Calculated properties

1. ScZrP2 in P4/mmm: phonons alone in r2SCAN, at 300 K r2SCAN electron mean free path at 300 K 7.8 nm
2. NbRe in Pm-3m: r2SCAN net magnetic moment μ 0.00 μB/atom
3. Cs₂Sn₂O₃ in I4/mmm: r2SCAN+rVV10 electron effective mass for density of states calculations 1.76 m₀, m*e along the lightest axis 0.81 m₀, largest principal value of the conduction-band effective mass tensor 0.88 m₀, energy of the next band above the CBM at the same k-point, relative to the CBM 0.18 eV, hole DOS mass 0.50 m₀, minimum eigenvalue of the hole effective-mass tensor 0.55 m₀
4. Cs4Th3O8 in C2/m: r2SCAN density 6.41 g/cm3, cohesive energy Ec 5.74 eV atom⁻¹